Computed values

formula, space group, theory, remark, result
ordered Li3As0.5Sb0.5, P-6m2, r²SCAN+SOC, -, direction-averaged hole mass mh (harmonic mean) 0.387 m₀
RbCdInBr6, P312, r2SCAN, -, direction-averaged hole mass mh (harmonic mean) 2.296 m₀
ordered MgAu2Se0.5S3.5, P1, PBEsol, doubtful, direction-averaged hole mass mh (harmonic mean) 0.955 m₀
ordered Cd0.4Mg0.6S0.2Te0.8, R3m, AM05, -, direction-averaged hole mass mh (harmonic mean) 0.359 m₀
Mg2FeH6, Fm-3m, r2SCAN, doubtful, direction-averaged hole mass mh (harmonic mean) 6.893 m₀
ordered Ba2SnSe0.5S3.5, P1, r2SCAN, doubtful, direction-averaged hole mass mh (harmonic mean) 0.669 m₀
HgZn5S6, C222, r2SCAN, -, direction-averaged hole mass mh (harmonic mean) 0.409 m₀
BaSrCdP2, Cmc2_1, PBEsol, -, direction-averaged hole mass mh (harmonic mean) 0.333 m₀; Hill-averaged shear modulus GH 28.73 GPa; Hill Young's modulus EH 71.43 GPa; Poisson's ratio (Hill) 0.243; polycrystalline longitudinal sound velocity 4.191 km s⁻¹
ordered Zn0.25Cd0.75S0.25Se0.5Te0.25, Cm, optB88-vdW, -, direction-averaged hole mass mh (harmonic mean) 0.181 m₀
RbLaF4, P4/mmm, PBEsol, doubtful, direction-averaged hole mass mh (harmonic mean) 2.705 m₀
K2CdGeS4, I-4, PBEsol, -, direction-averaged hole mass mh (harmonic mean) 0.876 m₀; C11 63.02 GPa; C12 22.29 GPa; C13 21.40 GPa; C33 24.05 GPa
Ti2Ru3Sb2, R3m, r²SCAN+SOC, -, direction-averaged hole mass mh (harmonic mean) 0.464 m₀
Cs2SnHgCl6, R-3, PBEsol, -, direction-averaged hole mass mh (harmonic mean) 0.483 m₀
SrCaAlTaO6, F-43m, MGGAC, doubtful, direction-averaged hole mass mh (harmonic mean) 1.160 m₀
Cs2POF5, I4mm, MS-PBEl, doubtful, direction-averaged hole mass mh (harmonic mean) 5.130 m₀
ordered Ga0.6Al0.4As0.2Sb0.8, Imm2, r²SCAN+D4, -, direction-averaged hole mass mh (harmonic mean) 0.119 m₀
Ga2SSeTe, Cm, r2SCAN, -, direction-averaged hole mass mh (harmonic mean) 0.674 m₀
KLa2F7, Cmmm, MS-PBEl, doubtful, direction-averaged hole mass mh (harmonic mean) 3.939 m₀
ordered Sr0.5Ca0.5PbO3, Pmc2_1, SOGGA11, doubtful, direction-averaged hole mass mh (harmonic mean) 1.189 m₀
Cs2GeP2, Ibam, PBEsol+D3, -, direction-averaged hole mass mh (harmonic mean) 0.812 m₀
Sn2Ge2RuP4, P1, r2SCAN, -, "direction-averaged hole mass mh (harmonic mean) 1.209 m₀; maximum phonon frequency at Γ (simulation cell) 389.1 1/cm; E_mix (ref. Ge4RuP4 and Sn4RuP4, both P1) 39.19 meV atom⁻¹"
Fr3CsPt2H4, Amm2, PBEsol, doubtful, direction-averaged hole mass mh (harmonic mean) 0.983 m₀
TlIn4I2Br3, Imm2, HSE06, doubtful, direction-averaged hole mass mh (harmonic mean) 0.327 m₀
ordered Pb2Hg0.5Zn0.5Te3, P3m1, optB88-vdW, -, direction-averaged hole mass mh (harmonic mean) 0.177 m₀